Computed values

## the reaction WBr5* + B* → WBr4* + BBr* on W(110)
r²SCAN+rVV10//rev-vdW-DF2 results
remark: this method puts whole depositions too far uphill
reaction energy relative to isolated adsorbed species, without coadsorbate interactions: -0.27 eV

## AlHI* → AlH* + I* over the clean Al-terminated D023-ZrAl₃(110) surface
rev-vdW-DF2 results
remark: this method puts whole depositions too far uphill
reaction energy relative to isolated adsorbed species, without coadsorbate interactions: -0.13 eV

## amorphous phase of MgSiO₃, reaction Si-O + H2 → Si-H + H-O of one molecule with one Si-O bond, lowest obtained in a survey of bonds of the same type
r²SCAN+rVV10 results
remark: this method missed its lab check on reaction energies; a learned potential made the glass; the search is unsure in glasses with a metal
energy of reaction from the separated gas molecule and glass, negative when energetically favored: 0.35 eV

## reaction Al(CH2CHCH2)(N(CH3)2)* → Al(N(CH3)2)* + CH2CHCH2* on Al-terminated Ni2Al3(10-11)
r²SCAN+rVV10//rev-vdW-DF2 results
remark: this method puts whole depositions too far uphill
reaction energy relative to isolated adsorbed species, without coadsorbate interactions: 0.15 eV

## the reaction CH3N(CH3)CH2CH* → CH3N(CH3)CHCH* + H* on Co/Si-terminated CoSi2(110)
RPBE//rev-vdW-DF2 results
remark: not checked against measurements
reaction energy relative to isolated adsorbed species, without coadsorbate interactions: -0.01 eV

## β-Si3N4(0001) with 6.0 NH2 and 6.0 NH per nm², etch step (*N)2(*NH)Si(CH3) + HF(g) + H2O(g) → (*N)2SiF(CH3)···*NH2 + H2O(g) (HF adding across the Si-N back bond (to *NH), with H2O as the proton's relay), 1.50 nm² cell
HSE06-D3(BJ)//r²SCAN+rVV10 results
remark: not checked against measurements
E(separated products) − E(separated reactants): 0.71 eV
reaction energy ΔE at the most favourable site found (isolated reactants to isolated products): 0.56 eV
energy of the adsorbed products relative to the separated reactants: 0.03 eV

## (110) surface of germanium with every outermost atom terminated by a single hydrogen atom, etch step (*Ge)(*GeH)2Ge• + SF4(g) → (*Ge)(*GeH)2GeF + SF3(g) (the dangling bond taking F from SF4), simulation box with 1.36 nm² in-plane area
rev-vdW-DF2//r²SCAN+rVV10 results
remark: not checked against measurements; a structure isn't fully relaxed
E(separated products) − E(separated reactants): -0.79 eV
E_des of the gaseous product: 0.23 eV

## the reaction CH3N* → CH2N* + H* on Pt(111)
rev-vdW-DF2 results
remark: not checked against measurements
reaction energy relative to isolated adsorbed species, without coadsorbate interactions: 0.22 eV

## the reaction AlH(CH3)2* → AlH(CH3)* + CH3* on Al/Ni-terminated NiAl(110) precovered with 2.4 acac per nm², 1.64 nm² cell, acac: acetylacetonate
optB88-vdW//rev-vdW-DF2 results
remark: this method puts whole depositions too far uphill; an adsorbed state may be short-lived
reaction energy relative to isolated adsorbed species, without coadsorbate interactions: -0.27 eV

## GaP (110) surface, no adsorbates, etch step ClF3(g) → Cl (on 1 P) + F (on 1 Ga and 1 P) + 2 F (each on 1 Ga), with the surface's Ga-P parted (ClF3 breaking its Cl-F bond), periodic surface cell, 1.25 nm² in area
r²SCAN+rVV10 results
remark: not checked against measurements
reaction energy from the separated reactants to the product: -8.12 eV

## the reaction HCHO* → CH2* + O* on Mo(110) precovered with 1.8 CH2CHCHCH2 per nm², 1.12 nm² cell
rev-vdW-DF2 results
remark: not checked against measurements; the layer has a lower arrangement that the search missed
reaction energy relative to isolated adsorbed species, without coadsorbate interactions: -1.59 eV

## amorphous Si2N2O with 1.7 NH2, 3.4 OH and 3.4 NH per nm², etch step (*NH)2(*O)SiF + HF(g) → (*NH)(*O)SiF2 + *NH2 (HF breaking the Si-N back bond, with a neighbouring group of the surface as the proton's relay), at a site where one Si atom starts bonded to F at 1.59, O at 1.64, N at 1.69, N at 1.71 Å, 1.18 nm² cell
rev-vdW-DF2//r²SCAN+rVV10 results
remark: not checked against measurements; its edge-sharing tetrahedra may be unusually reactive; one patch of a glass that a learned potential made; one site of one small amorphous model; the surface is metastable, as it has a lower form
reaction energy from the separated reactants to the product: -1.12 eV

## the reaction Al(CH3)2* → Al(CH3)* + CH3* on Al/Cu-terminated η2-CuAl(001) (axes b < c < a)
r²SCAN+rVV10//rev-vdW-DF2 results
remark: this method puts whole depositions too far uphill
reaction energy relative to isolated adsorbed species, without coadsorbate interactions: 0.06 eV

## otherwise clean (110)-oriented AlAs surface, reaction Ga(C2H5)2* → GaC2H5* + H* + C2H4(g) (β-hydride elimination; the group's β H atom goes to a surface Al atom that is three or more bonds from its site) at two bonded surface atoms (Al-H and As-Ga(C2H5)2), slab model with a 1.36 nm² lateral cell
rev-vdW-DF2//r²SCAN+rVV10 results
remark: not checked against measurements
E_rxn to fully separated products: 1.18 eV
pre-desorption reaction energy (to adsorbed products): 0.66 eV
energy required to desorb the gaseous product: 0.52 eV

## cleavage of CF₃C(O)CC(CF)O* into CC(O)CC(CF₃)O* and F* on the Al/Cu-terminated (101) surface of θ-phase CuAl₂
r²SCAN+rVV10//rev-vdW-DF2 results
remark: not checked against measurements
reaction energy relative to isolated adsorbed species, without coadsorbate interactions: -2.39 eV

## clean Si(001)-(2×1), reaction AsH3(g) → AsH2* + H* (dissociative adsorption; AsH2 goes to the As atom and H to the Si atom) at the two atoms of one dimer (bare Si and bare As), slab model with a 2.36 nm² lateral cell
r²SCAN+rVV10 results
remark: not checked against measurements
reaction energy relative to the separated reactants: -1.36 eV

## pristine bixbyite Sc₂O₃(111) surface, ligand transfer O* + SF4 → O-SF3* + F*, which hands F to a top Sc atom (originally bonded to 5 O), periodic surface cell, 1.67 nm² in area
r²SCAN+rVV10 results
remark: not checked against measurements; the ligand ends on another atom
reaction energy from the separated reactants to the product: -1.91 eV
E_rxn at the lowest-energy site found, separated reactants → product: -2.72 eV

## amorphous phase of InGaZnO₄, reaction Zn-O + NH3 → Zn-NH2 + H-O of one molecule with one Zn-O bond, at one 1.97 Å bond picked for a low transition state, with the attacked Zn bonded to 5 O, and the leaving O to 2 Zn, 1 Ga and 1 In at angles of 91°, 104° and 148° to the bond
PBE0-D3(BJ) on r²SCAN+rVV10 geometries results
remark: the same calculation in r2SCAN+rVV10 missed its lab check on reaction energies; a learned potential made the glass; other bonds change too; the search is unsure in glasses with a metal; the attacked bond doesn't fully break; includes a lasting rearrangement of the glass
energy of reaction from the separated gas molecule and glass, negative when energetically favored: -0.27 eV

## the reaction SiH3SiH2* → SiH3* + SiH2* on Ru/Si-terminated CsCl-type RuSi(110) precovered with 8.2 Si per nm², 0.97 nm² cell
optB88-vdW//rev-vdW-DF2 results
remark: not checked against measurements; the surface itself rearranges; an adsorbed state may be short-lived; a pose with a barely broken bond is lower
reaction energy relative to isolated adsorbed species, without coadsorbate interactions: -0.84 eV

## amorphous SiO2 with 4.1 F per nm², etch step (*O)SiF3 + HF(g) + NH3(g) → *OH + NH3(g) + SiF4(g) (HF breaking the last Si-O back bond, with NH3 as the proton's relay; once the site has reacted with 2 HF), at the Si that starts bonded to F at 1.56, F at 1.57, F at 1.57 and O at 1.60 Å, whose 1.60 Å bond breaks, 1.45 nm² cell
rev-vdW-DF2//r²SCAN+rVV10 results
remark: not checked against measurements; one patch of a glass that a learned potential made; one site of one small amorphous model; the surface is metastable, as it has a lower form
E(separated products) − E(separated reactants): -0.11 eV
energy of the adsorbed products relative to the separated reactants: -0.78 eV
combined desorption energy of the two volatile products: 0.66 eV

## elementary step cyclo[C(CH₃)(SiI)CHCHCHCH]* → MeCp* + SiI* on ScSi(010) with mixed Sc/Si termination (cell axes ordered c < a < b)
optB88-vdW//rev-vdW-DF2 results
remark: not checked against measurements
reaction energy relative to isolated adsorbed species, without coadsorbate interactions: -3.16 eV

## reaction CHCHCCHCCH* + O* → CHCHCCHCC* + OH* on the Ir(100) surface
RPBE//rev-vdW-DF2 results
remark: not checked against measurements
reaction energy relative to isolated adsorbed species, without coadsorbate interactions: 0.16 eV

## Si₀.₅Ge₀.₅(100)-(2×1):Cl (one Cl per dimer atom), etch step (*Ge)2(*GeCl)SiCl + Cl2(g) → (*Ge)(*GeCl)SiCl2 + *GeCl (Cl2 breaking the Si-Ge back bond), 1.22 nm² slab cell, reaction at the Si with starting bonds of 2.04 Å to Cl and 2.38, 2.39 and 2.46 Å to Ge, of which the 2.39 Å one is cleaved
RPBE//r²SCAN+rVV10 results
remark: not checked against measurements; one random arrangement of the alloy
reaction energy from separated reactants to product: -0.22 eV

## Si(100)-(2×1) slab fully F-capped at the dimers, one F per dimer atom, etch step F(g) → F (on its neighbour Si), with the surface's Si-Si parted (the first reaction of F• near the Si-Si back bond of (*Ge)(*Si)SiF2; once the site has reacted with 1 F2; Ge in place of one of the site's Si neighbours), periodic surface cell, 1.18 nm² in area
HSE06-D3(BJ)//r²SCAN+rVV10 with a ωB97M-V cluster correction results
remark: not checked against measurements
reaction energy from the separated reactants to the product: -3.00 eV